| Compound | Space group | Method | Total magnetic moment per atom [μB per atom] |
|---|---|---|---|
| rhombohedral Na6NpO6 | R-3 | r2SCAN+U | 0.08 |
| tetragonal Ti2Mn2CoIrGe2 | P-4m2 | r²SCAN | 0.00 |
| hexagonal GdMgIn | P-62m | r²SCAN | 0.00 |
| monoclinic La2BiNiO6 | P21/c | r2SCAN+U | 0.10 |